rev-vdW-DF2 run on surface Ni(CO)₄ splitting into Ni(CO)₃ and CO, all adsorbed, on Ni/Si-terminated NiSi(111) precovered with 2.6 N(CH₃)₂ per nm², periodic surface cell of 1.16 square nanometres (remark: the layer rearranges into a higher form than its reference, and a lower one may exist) finished: Ni-C separation at the saddle point for the dissociating bond = 2.64 angstrom, absolute value of the transition-state imaginary frequency, frozen slab = 51 1/cm, net Bader charge of the adsorbate at the transition state = -2.62 e, zero-point energy correction to the forward activation energy = -0.03 eV